Within PBE, Fe₂CoPt₃Ni₂ (R3m) (remark: doubtful: the cell and its end members may not have kept one structure) is found to have a formation energy referenced to the R3m phases of FeCo₂Ni and FePt₂Ni of 28.25 meV/atom.